Cu10In4Ga5AlS20 [P1] by r2SCAN → net moment 0.00 μB per atom